| compound | theory | remark | result |
|---|---|---|---|
| single Cu adatom on a single pseudomorphic layer of Ta on Mo(110) | transition-state theory on PBEsol with r²SCAN+rVV10's prefactor | not checked against measurements; the added element's arrangement is assumed | single-path hopping rate in the most favourable direction at 25 °C 1.1e+07 s⁻¹; single-path hopping rate in the most favourable direction at 100 °C 1.1e+08 s⁻¹; single-path hopping rate in the most favourable direction at 250 °C 1.6e+09 s⁻¹; single-path hopping rate in the most favourable direction at 400 °C 7.1e+09 s⁻¹ |
| W adatom on a pseudomorphic monolayer of Ta on W(110) | transition-state theory on RPBE with r²SCAN+rVV10's prefactor | not checked against measurements; the added element's arrangement is assumed | single-path hopping rate in the most favourable direction at 25 °C 66 s⁻¹; single-path hopping rate in the most favourable direction at 100 °C 8200 s⁻¹; single-path hopping rate in the most favourable direction at 250 °C 2e+06 s⁻¹; single-path hopping rate in the most favourable direction at 400 °C 4.3e+07 s⁻¹ |
| isolated Si adatom on Ir(111) | transition-state theory on PBEsol with r²SCAN+rVV10's prefactor | the same calculation in r2SCAN+rVV10 missed its lab check on barriers | single-path hopping rate in the most favourable direction at 25 °C 1.4e+07 s⁻¹; single-path hopping rate in the most favourable direction at 100 °C 1.8e+08 s⁻¹; single-path hopping rate in the most favourable direction at 250 °C 3.5e+09 s⁻¹; single-path hopping rate in the most favourable direction at 400 °C 1.8e+10 s⁻¹ |
| a single Ru adatom on Ru(0001) with Sb in a quarter of its top layer | transition-state theory on RPBE with PBEsol's prefactor | not checked against measurements; functionals disagree on its spin; the added element's arrangement is assumed | single-path hopping rate in the most favourable direction at 25 °C 290 s⁻¹; single-path hopping rate in the most favourable direction at 100 °C 29000 s⁻¹; single-path hopping rate in the most favourable direction at 250 °C 5.4e+06 s⁻¹; single-path hopping rate in the most favourable direction at 400 °C 9.9e+07 s⁻¹ |
| single Rh atom adsorbed on clean InP(110) | transition-state theory on rev-vdW-DF2 with r²SCAN+rVV10's prefactor | the same calculation in r2SCAN+rVV10 missed its lab check on barriers; it lies within the top layers, so is no ordinary adatom | single-path hopping rate in the most favourable direction at 25 °C 16000 s⁻¹; single-path hopping rate in the most favourable direction at 100 °C 690000 s⁻¹; single-path hopping rate in the most favourable direction at 250 °C 5e+07 s⁻¹; single-path hopping rate in the most favourable direction at 400 °C 5.5e+08 s⁻¹ |
| adsorbed Nb monomer on clean θ-TaN(0001) (Ta-terminated) | transition-state theory on rev-vdW-DF2 | the same calculation in r2SCAN+rVV10 missed its lab check on barriers; only a scale, as the barrier is under 3 kT | single-path hopping rate in the most favourable direction at 400 °C 1.4e+11 s⁻¹ |
| single Rh atom adsorbed on clean GaAs(110) | transition-state theory on rev-vdW-DF2 with r²SCAN+rVV10's prefactor | the same calculation in r2SCAN+rVV10 missed its lab check on barriers; it lies within the top layers, so is no ordinary adatom | single-path hopping rate in the most favourable direction at 25 °C 0.0053 s⁻¹; single-path hopping rate in the most favourable direction at 100 °C 4.5 s⁻¹; single-path hopping rate in the most favourable direction at 250 °C 10000 s⁻¹; single-path hopping rate in the most favourable direction at 400 °C 710000 s⁻¹ |
| single Cu adatom on Cu(111) with 1/4 ML of adsorbed I | transition-state theory on r²SCAN+rVV10 | not checked against measurements; the added element's arrangement is assumed; only a scale, as the barrier is under 3 kT | single-path hopping rate in the most favourable direction at 400 °C 2.1e+11 s⁻¹ |
| isolated Rh adatom on Ta(110) | transition-state theory on RPBE with r²SCAN+rVV10's prefactor | the same calculation in r2SCAN+rVV10 missed its lab check on barriers | single-path hopping rate in the most favourable direction at 25 °C 150 s⁻¹; single-path hopping rate in the most favourable direction at 100 °C 15000 s⁻¹; single-path hopping rate in the most favourable direction at 250 °C 3e+06 s⁻¹; single-path hopping rate in the most favourable direction at 400 °C 5.6e+07 s⁻¹ |
| a single Ru adatom on Co(0001) under 3% of biaxial compression | transition-state theory on RPBE | not checked against measurements; only a scale, as the barrier is under 3 kT | single-path hopping rate in the most favourable direction at 250 °C 2.2e+11 s⁻¹; single-path hopping rate in the most favourable direction at 400 °C 3.6e+11 s⁻¹ |
| a single Hf adatom on Ni(111) | transition-state theory on RPBE | the same calculation in r2SCAN+rVV10 missed its lab check on barriers | single-path hopping rate in the most favourable direction at 25 °C 2.7e+10 s⁻¹; single-path hopping rate in the most favourable direction at 100 °C 6.2e+10 s⁻¹ |
| Cu adatom on pseudomorphic 2 ML Ir/Rh(111) | transition-state theory on RPBE with PBEsol's prefactor | not checked against measurements; the added element's arrangement is assumed; only a scale, as the barrier is under 3 kT | single-path hopping rate in the most favourable direction at 250 °C 1.2e+11 s⁻¹; single-path hopping rate in the most favourable direction at 400 °C 2.3e+11 s⁻¹ |
| one gold atom adsorbed on the bare (001) face of β-phase Mo₂N | transition-state theory on r²SCAN+rVV10 with rev-vdW-DF2's prefactor | this method missed its lab check on barriers; the slab's magnetism may be an artefact | single-path hopping rate in the most favourable direction at 25 °C 0.0018 s⁻¹; single-path hopping rate in the most favourable direction at 100 °C 2.0 s⁻¹; single-path hopping rate in the most favourable direction at 250 °C 6300 s⁻¹; single-path hopping rate in the most favourable direction at 400 °C 540000 s⁻¹ |
| isolated Cl adatom on Ag(111) | transition-state theory on r²SCAN+rVV10 | this method missed its lab check on barriers; only a scale, as the barrier is under 3 kT | single-path hopping rate in the most favourable direction at 25 °C 9.8e+10 s⁻¹; single-path hopping rate in the most favourable direction at 100 °C 1.8e+11 s⁻¹; single-path hopping rate in the most favourable direction at 250 °C 3.5e+11 s⁻¹; single-path hopping rate in the most favourable direction at 400 °C 5.1e+11 s⁻¹ |
| isolated Si adatom on Ti(0001) | transition-state theory on PBEsol | the same calculation in r2SCAN+rVV10 missed its lab check on barriers; the search for paths was incomplete; a saddle lies slightly off the traced path; the program warned about an electronic state | single-path hopping rate in the most favourable direction at 25 °C 2.2e+11 s⁻¹ |
| single Mn adatom on 1L-WSe₂ | transition-state theory on r²SCAN+rVV10 | this method missed its lab check on barriers; only a scale, as the barrier is under 3 kT | single-path hopping rate in the most favourable direction at 250 °C 2e+11 s⁻¹; single-path hopping rate in the most favourable direction at 400 °C 3.8e+11 s⁻¹ |
| Hf/Hf(0001), single adatom | transition-state theory on r²SCAN+rVV10 with PBEsol's prefactor | this method missed its lab check on barriers; the slab's magnetism may be an artefact | single-path hopping rate in the most favourable direction at 25 °C 4.3e+10 s⁻¹ |
| single Sb atom adsorbed on clean TiN(100) | transition-state theory on r²SCAN+rVV10 | this method missed its lab check on barriers; the program warned about an electronic state | single-path hopping rate in the most favourable direction at 25 °C 0.039 s⁻¹; single-path hopping rate in the most favourable direction at 100 °C 24 s⁻¹; single-path hopping rate in the most favourable direction at 250 °C 34000 s⁻¹; single-path hopping rate in the most favourable direction at 400 °C 2e+06 s⁻¹ |
| single Co atom adsorbed on clean RuAl(110) | transition-state theory on r²SCAN+rVV10 with rev-vdW-DF2's prefactor | this method missed its lab check on barriers; the program warned about an electronic state; the slab's magnetism may be an artefact | single-path hopping rate in the most favourable direction at 25 °C 140 s⁻¹; single-path hopping rate in the most favourable direction at 100 °C 17000 s⁻¹; single-path hopping rate in the most favourable direction at 250 °C 3.7e+06 s⁻¹; single-path hopping rate in the most favourable direction at 400 °C 7.4e+07 s⁻¹ |
| single Pb adatom on 1L-MoS₂ | transition-state theory on r²SCAN+rVV10 | this method missed its lab check on barriers; the prefactor is assumed, and may be tenfold off; only a scale, as the barrier is under 3 kT | single-path hopping rate in the most favourable direction at 400 °C 8.9e+11 s⁻¹ |